Task: estimate the r²SCAN+rVV10 result for the (101) surface of chalcopyrite BeSnAs2 (I-42d).
Answer: γ_surf 0.98 J/m²